First-principles data

According to LDA, rutile-structured TiO$_2$ with Ti-site co-substitution of 2 Sc and 1 Mo per 16-f.u. supercell (lowest arrangement found, stress-free, space group Fmm2, the ideal rutile cell's axes a ≤ b) (remark: not checked against measurements; the rutile cell can't hold a distortion that may lower it; functionals give different space groups; the cell is polar, so this may be a frozen ferroelectric's response; undoped rutile TiO2 comes out much too soft; includes local shifts around the defects) has an ionic polarization calculated from formal charges of 1.3 μC/cm2. At the r2SCAN+rVV10 level, Ruddlesden-Popper Sr$_5$Ti$_4$O$_{13}$ with 2 Al on Ti sites and 1 O vacancy per 2 formula units (lowest arrangement found, stress-free, space group C2, the ideal Ruddlesden-Popper cell's axes a ≤ b) (remark: not checked against measurements; the cell is polar, so this may be a frozen ferroelectric's response; includes local shifts around the defects) shows an ionic polarization calculated from formal charges of 2.9 μC/cm2. According to LDA, perovskite-type CaTiO$_3$ in which 1 Ca are replaced by Bi and 1 Ca by K, per 8 formula units (lowest arrangement found, stress-free, space group Pm, pseudocubic axes a ≤ b ≤ c) (remark: not checked against measurements; the perovskite cell's tilts and polarity may come from its cation order; functionals give different space groups; the cell is polar, so this may be a frozen ferroelectric's response; includes local shifts around the defects) has an ionic polarization calculated from formal charges of 34.5 μC/cm2. At the PBEsol level, anatase TiO2 with 1 Lu for Ti and 1 Ta for Ti in 16 formula units (lowest arrangement found, stress-free, space group Pm, the ideal anatase cell's axes a ≤ b) (remark: not checked against measurements; the cell is polar, so this may be a frozen ferroelectric's response; includes local shifts around the defects) shows an ionic polarization calculated from formal charges of 1.5 μC/cm2.